Computed values

TlH2PO3 (space group Pna21)
functional: r²SCAN
remark: without LO-TO splitting
highest optical phonon frequency at Γ: 2820 cm⁻¹